W2IrB2 (Cmmm, #65) by DFT-r2SCAN => magnetization M 0.00 Bohr magnetons per atom
GdPt8Sn (P4/m, #83) by DFT-PBE => V/N 17.1 Å^3/atom
Na2PdSb2 (Cmcm) by DFT-HSE06 => computed minimum direct band gap 0.61 eV
LaCr2Si2C (P4/mmm), no spin by DFT-r2SCAN => V/N 14.5 Å^3/atom
LuAlCl6 (Pnn2) by r2SCAN+rVV10 => mass density 3.68 g cm⁻³, decomposition energy ΔE_d (compound minus competing phases) 48 meV atom⁻¹, cohesive energy (E_coh) 4.22 eV atom⁻¹
MgPdF6 (R-3, #148) by r2SCAN+rVV10 => mass density 4.38 g cm⁻³, decomposition energy ΔE_d (compound minus competing phases) -68 meV atom⁻¹, cohesive energy (E_coh) 3.84 eV atom⁻¹; vs experimental value: density 4.21 g/cm³ (LiSbF6 type, X-ray)
TmCuGe (P63mc) by DFT-r2SCAN => mass density 9.40 g cm⁻³, decomposition energy ΔE_d (compound minus competing phases) -62 meV atom⁻¹, N(E_F) 0.11 per eV per atom
Ba2AuSbO3 (P3m1, #156) by r2SCAN+rVV10 => formation energy from the elements -1.77 eV atom⁻¹
CaNi4O8 (R-3m, #166) by r2SCAN+U => V/N 11.9 Å^3/atom
Rb2CrI2Cl2 (Cmce, #64) by r2SCAN+rVV10 fit to orders => width of the magnon spectrum from mapping the energies of magnetic orders onto a spin model 95 meV, paramagnetic Curie temperature θ_p by total-energy mapping of magnetic orders 369 K
Li4SeS2 (P4mm, #99) by DFT-r2SCAN => formation energy from the elements -1.18 eV atom⁻¹
Mn3Fe3Si2P (P-62m, #189) by DFT-PBE => mass density 6.57 g cm⁻³, decomposition energy ΔE_d (compound minus competing phases) 4 meV atom⁻¹, cohesive energy (E_coh) 4.79 eV atom⁻¹, N(E_F) 0.50 per eV per atom